Calculated properties

| Compound | Space group | Theory | DOS within ~0.2 eV of EF [states/eV per atom] |
|---|---|---|---|
| NbAuB | P-62m | WC | 0.711 |